Computed values

Task: estimate the LAK on r2SCAN geometries result for an O atom (bonded to 3 In; 3.50 Å from the defect) at an O vacancy holding one H (charge +1; as H on metal; the missing O was bonded to 3 In and 1 Zn; nearest metals In at 2.0 Å, Zn at 2.5 Å, In at 2.6 Å, In at 2.8 Å and In at 3.0 Å) in amorphous In-Zn oxide (In:Zn = 5:1) (remark: such values missed their lab check; a learned potential made the glass).
Answer: ¹⁷O C_Q 3.83 MHz

Q: What does rev-vdW-DF2 give for CH3CO adsorbed on Ru(0001) with an O precoverage of 13.8 nm⁻² (1.02 nm² cell)?
A: The net atoms-in-molecules (AIM) charge of the adsorbate is 0.13 e, the adsorption-induced work function change is -0.62 eV and the wavenumber of the stiffest harmonic adsorbate mode is 3047 1/cm.

Task: estimate the ωB97X-D3(BJ) result for gaseous MoI (name: molybdenum monoiodide).
Answer: zero-point energy EZP 0.014 eV and harmonic vibrational wavenumber 233 1/cm

Q: What does BEEF-vdW on rescaled rev-vdW-DF2 geometries give for In in place of one Mo atom 2.4 Å below the Si-terminated Mo3Si(110) surface (remark: the same calculation in rev-vdW-DF2 missed its lab check on pure metals)?
A: The ΔE_sub (In from InH3(g) − 3/2 H2(g), Mo to Mo(s)) is 0.84 eV and the segregation energy relative to the equivalent site 4.1 Å below the surface (negative if this site is favored) is -0.10 eV.

Q: What does optB88-vdW//rev-vdW-DF2 give for the reaction ring-C6* → chain-C6* on Si-terminated tetragonal MoSi2(112) (chain-C6: a chain of bare carbon atoms, ring-C6: a ring of bare carbon atoms) (remark: the same calculation in rev-vdW-DF2 missed its lab check; a pose that displaces a surface atom is lower; the surface itself rearranges)?
A: The forward activation barrier from the adsorbed reactant is 0.83 eV.

Q: What does PBEsol give for Hf-doped wurtzite Al0.75Sc0.25N with Hf on 6.25% of cation sites and charge-compensating vacancies on 2.08% of cation sites (stress-free, one quasi-random Al32Sc12Hf3N48 cell, uniform polarization reversal through the layered hexagonal structure) (remark: not checked against measurements)?
A: The switching barrier Eb is 55.4 meV per formula unit, the E_reversed − E_initial (dopants fixed in place) is 8.4 meV per formula unit and the spontaneous polarisation along c, taken as half the switched charge is 99.2 μC/cm2.

Q: What does r2SCAN+rVV10 give for Mo(110) under a methylated silica monolayer that faces it with 4 metal-bound oxygens per Si8O12 cell (a model of a low-k dielectric) (remark: not checked against measurements; an idealized interface)?
A: The energy gained as the hydroxylated monolayer bonds to the metal and releases H2 (positive if favorable) is 1.217 J/m².

Task: estimate the rev-vdW-DF2 result for CH group replacing one Se atom in a suspended 1T-PtSe2 monolayer (remark: not checked against measurements).
Answer: formation energy when neutral (from graphite, H2 gas and solid Se) 2.94 eV

Q: What does r²SCAN give for an O atom (bonded to 2 In, 1 Ga and 1 Zn; 3.96 Å from the defect) at an O vacancy (charge +2; the missing O was bonded to 2 In and 1 Ga; nearest metals Ga at 2.1 Å, In at 2.4 Å, In at 2.8 Å, Ga at 3.5 Å and In at 3.8 Å) in amorphous InGaZnO4 quenched at 270 K/ps (remark: such values missed their lab check; a learned potential made the glass; includes a lasting rearrangement of the glass)?
A: The ¹⁷O C_Q is 1.05 MHz and the EFG asymmetry parameter η is 0.81.

Task: estimate the r2SCAN + Boltzmann transport with a constant mean free path result for Heusler ScNi2In (r2SCAN structure) (remark: this method missed its lab check).
Answer: nH(295 K) from the magnitude of the mean Hall coefficient 6.13 ×10²² cm⁻³ and Hall mobility at 295 K normalized to a 1 nm mean free path 1.11 cm2/V·s

Task: estimate the r2SCAN+rVV10 result for SiMe3Cl adsorbed on bare Ti(0001) (coverage 0.84 per nm², intact) (remark: the slab's magnetism is unchecked; the slab's magnetism is probably much exaggerated; at best metastable, as a reacted form is lower in r2SCAN+rVV10; some Bader basins are ill defined).
Answer: net QTAIM charge of the adsorbate -0.17 e

Q: What does transition-state theory on r2SCAN+rVV10 give for the reaction N-H* + MoCl5 → N-MoCl4* + HCl at a full inhibitor layer of pinacolborane (bound by HBpin + H* → BC6H12O2* + H2; 1.7 per nm²) on NH2/NH-terminated amorphous Si3N4 (4.3 NH2/nm², 4.3 NH/nm²) (1.16 nm² cell, gas at 10 Pa) (remark: not checked against measurements; its edge-sharing tetrahedra may be unusually reactive; one patch of a glass that a learned potential made; other bonds change too; the slab has a lower form; with estimated vibrations)?
A: The log kb (base 10, backward reaction, s⁻¹) at 400 °C is 5.4, the activation energy from the local Arrhenius slope for gaseous product desorption at 400 °C is 0.51 eV, the log₁₀ of the Arrhenius prefactor for desorption of the gaseous reaction product, in s⁻¹, at 400 °C is 16.0 and the decadic logarithm of the rate constant for release of the gaseous product from the surface in s⁻¹ at 400 °C is 12.2.

Q: What does HISS + one-dimensional multiphonon theory with HSE06 coupling give for boron incorporated on the hafnium sublattice (B_{Hf}) in monoclinic hafnium(IV) oxide (space group P21/c) (net spin 1 μB at charge 0 and 0 μB at charge -1) (remark: it has rearranged away from the named sites; the host also self-traps holes; near or past the s-wave limit, so it only shows fast capture; such values missed their lab check badly, and real capture can be far faster)?
A: The direct multiphonon hole capture cross-section at 300 K, charge state -1 is 2.6e-13 cm².

Q: What does rev-vdW-DF2 give for the reaction Ir(acac)* → Ir* + acac* on Ir(111) (acac: acetylacetonate)?
A: The breaking Ir-O bond distance at the TS is 2.53 Å, the magnitude of the TS imaginary frequency with the slab atoms held fixed is 75 1/cm, the total net Bader charge of the adsorbed species in the TS geometry is -0.32 e and the change in forward activation energy on including zero-point energy is -0.03 eV.

Q: What does HSE06 give for O_i in an m-HfO2(001) stack with TaN(001) electrodes on both sides (7.5 Å from the electrode's outer plane at interface 1, in the monoclinic HfO2, 7.5×10¹³ per cm²) (remark: one site in one model; the defect moves or rebonds away from this site)?
A: The charge state q(EF = EF,electrode) is 0.00 e, the electrons donated by the defect to the electrode (Bader) is 0.02, the nearest-neighbour distance of the O atom (O–Hf) is 2.05 Å and the net Bader charge of the O atom is -1.38 e.

Task: estimate the RPBE//rev-vdW-DF2 result for the CH3CNCH3* → CH3NCCH2* + H* step on the Si-terminated RhSi(011) slab (MnP prototype, axes b < a < c) (remark: not checked against measurements).
Answer: reaction energy for separately adsorbed reactants and products 0.41 eV

Task: estimate the r2SCAN+rVV10//rev-vdW-DF2 result for the SiI2N(CH3)2/TiSi(210) adsorption system (Si-terminated surface, crystal axes chosen so that b < c < a) (remark: the same calculation in rev-vdW-DF2 missed its lab check; some starts fell apart, so it may be short-lived).
Answer: formation energy w.r.t. CH4(g), NH3(g), SiH4(g), HI(g) and H2(g) -1.93 eV

Q: What does HSE06 on r2SCAN+rVV10 geometries give for wurtzite-structure AlN containing 16.7 at.% magnesium and 8.33 at.% tantalum relative to total cations (stress-free, one quasi-random Al36Mg8Ta4N48 cell, lowest unconstrained path found for polarization reversal in 48 formula units) (remark: not checked against measurements)?
A: The switching barrier Eb is 78.3 meV per formula unit.

Task: estimate the binary-encounter-Bethe (BEB) theory on Hartree-Fock orbitals with an ωB97M-V threshold result for gaseous MnI(CO)4 (name: tetracarbonyliodomanganese) (remark: not checked against measurements; its ionization threshold is unsure; Hartree-Fock's electronic state may differ from DFT's).
Answer: maximum of the total ionization cross section σ_ion(E) for electron collisions 17.4 Å² and electron energy at the peak of the ionisation cross section 86 eV

Task: estimate the r2SCAN+rVV10 result for an unsupported w-AlN(0001) film (P6_3mc, 6 cation layers) (2×2 cell, with 4 × (F⁻ added on the positive face and H⁺ added on the negative face) per 33 Å² cell) (remark: not checked against measurements).
Answer: cation layer 1 effective coordination number (layers numbered from the +P face) 5.1, cation layer 2 effective coordination number (layers numbered from the +P face) 3.9, cation layer 3 effective coordination number (layers numbered from the +P face) 4.0, cation layer 4 effective coordination number (layers numbered from the +P face) 4.0, cation layer 5 effective coordination number (layers numbered from the +P face) 3.9 and cation layer 6 effective coordination number (layers numbered from the +P face) 4.0

Task: estimate the ωB97M-V/SMD//B3LYP-D4 result for hydrolysis of the Si–N bond in the silicon nitride cluster model Si(NH2)F2-NHSiH3 by water in aqueous solution (3 further explicit waters, in pure water, associative path) (remark: this method missed its lab check).
Answer: G(TS4) − G(separated reactants) for Si–O bond formation at 25 °C 8.8 kJ/mol, ΔG(INT4) vs. separated reactants (adduct, 25 °C) 0.9 kJ/mol, Gibbs free energy change from the isolated reactants to the fifth transition state, which involves 2 hydrogen transfers, at 25 °C 25.9 kJ/mol, Gibbs free energy at 25 °C of adduct intermediate Int5 referenced to the infinitely separated reactants -45.0 kJ/mol, Gibbs energy ΔG of transition state 6 (silicon–nitrogen bond cleavage) at 25 °C referenced to the reactants at infinite separation -24.5 kJ/mol and product-complex free energy at 25 °C, referenced to the free reactants -56.0 kJ/mol

Q: What does r2SCAN-D4//ωB97X-D3(BJ) give for the pre-reaction complex in the gas-phase reaction of Al(CH3)3 with cyclo[NHSiH2NHSiH2] to give Al(NHSiH2NHSiH2CH3)(CH3)2 (singlet; second reactant: a molecular model of a silazane ring of two Si; surface modeled: silicon nitride) (remark: not checked against measurements; a structure keeps a stray imaginary mode)?
A: The enthalpy change from the free reactants at 298 K is -86.5 kJ/mol.

Q: What does optB88-vdW//r2SCAN+rVV10 give for the reaction O-H* + Hf(NEtMe)4 → O-Hf(NEtMe)3* + HNEtMe (Hf(NEtMe)4 = tetrakis(ethylmethylamido)hafnium) on dehydrated a-SiO2 (1.4 free OH nm⁻², strained and exposed Si) (1.45 nm² cell) (remark: not checked against measurements; one patch of a glass that a learned potential made; the path is probably at a poor site; the slab has a lower form)?
A: The ΔEr for forming the adsorbed products from the non-interacting reactants is -2.54 eV, the energy of the separated products relative to the separated reactants is -1.92 eV and the desorption energy of the gaseous by-product is 0.62 eV.

Q: What does PBE0-D3(BJ)/SMD//B3LYP-D4 give for the aqueous cleavage of the Si-O bond of Si(OH)3-OAs(OH)2 (a cluster model of arsenic-doped oxide) by HF (3 further explicit waters, etchant at 1 mol/L, associative path) (remark: this method missed its lab check; the change with temperature is unreliable)?
A: The log10 of the per-bond transition state theory rate in s⁻¹ at 80 °C in 1 M etchant is 4.1.

Q: What does HSE06 on r2SCAN geometries give for a Ga atom (bonded to 5 O; 2.38 Å from the defect) at an O vacancy holding one H (charge -1; as H on metal; the missing O was bonded to 2 In and 1 Ga; nearest metals In at 2.0 Å, In at 2.3 Å, Ga at 2.4 Å, Ga at 3.0 Å and Zn at 3.5 Å) in In-Ga-Zn oxide (amorphous, 3:1:2 metal atomic ratio) (remark: such values missed their lab check; a learned potential made the glass; metals trap two of the electrons, and in HSE06 such forms are almost never as stable as charge +1)?
A: The ⁷¹Ga C_Q is 21.8 MHz.

Task: estimate the r2SCAN-D4//ωB97X-D3(BJ) result for the gas-phase dissociative electron attachment e⁻ + Mo(NtBu)2 → Mo(NtBu) + NtBu⁻ (remark: not checked against measurements; a ground state's spin is unsure).
Answer: minimum energy thermochemically required for the reaction at 0 K 4.77 eV

Q: What does r2SCAN+rVV10//rev-vdW-DF2 give for SiH2OC(CH3)(CHC(CH3)(O))(ads) → SiHOC(CH3)(CHC(CH3)(O))(ads) + H(ads) on NiSi2(111) (Si-terminated) (remark: the same calculation in rev-vdW-DF2 missed its lab check)?
A: The forward activation barrier from the adsorbed reactant is 0.61 eV.

Task: estimate the r²SCAN result for an In atom (bonded to 5 O; 3.93 Å from the defect) at an O vacancy holding two H (charge +2; as one H on metal and a hydroxyl; the missing O was bonded to 2 In, 1 Ga and 1 Zn; nearest metals In at 2.1 Å, Zn at 2.2 Å, In at 2.2 Å, Ga at 2.4 Å and Ga at 3.7 Å) in In-Ga-Zn oxide (amorphous, 10:1:1 metal atomic ratio) (remark: such values missed their lab check, which had only other elements; a learned potential made the glass).
Answer: QCC C_Q for In-115 183 MHz and EFG asymmetry parameter η 0.45

Q: What does r2SCAN-D4//ωB97X-D3(BJ) give for the gas-phase ion-pair formation e⁻ + AlPhCl2 → AlPhCl⁺ + Cl⁻ + e⁻ (remark: not checked against measurements)?
A: The minimum energy thermochemically required for the reaction at 0 K is 8.38 eV.

Task: estimate the rev-vdW-DF2//r2SCAN+rVV10 result for the reaction AcOH → OAc* + H* (by O-H scission, with further changes of bonds; AcOH = acetic acid) on bare TiSi2 (C54) (001) (1.57 nm² cell) (remark: r2SCAN+rVV10 missed its lab check on barriers; includes a rearrangement of the surface; its electronic state is in doubt; other bonds change too; the slab has a lower form).
Answer: activation barrier from the adsorbed state 0.81 eV

Q: What does LAK on r2SCAN+rVV10 geometries give for the 2H polytype of MoTe2 (P63/mmc) with niobium replacing 12.5% of the molybdenum (1.6×10²¹ dopant atoms per cm³) (bulk layered crystal, periodic array of neutral dopants, at the undoped r2SCAN+rVV10 lattice, no spin-orbit coupling) (remark: not checked against measurements)?
A: The Fermi level depth below the valence band maximum (undoped host, rigid-band approximation, same hole concentration) is 0.211 eV and the rigid-band density of states at the Fermi level of the undoped host at the same hole concentration is 1.7e+22 per eV per cm³.

Task: estimate the r2SCAN+rVV10 result for one titanium atom on free-standing monolayer 1H-WSe2 with a vacancy of one tungsten and three of its selenium neighbours (cut from the upper face) (where it lands from below) (remark: this method missed its lab check).
Answer: h above the central plane of the sheet -0.20 Å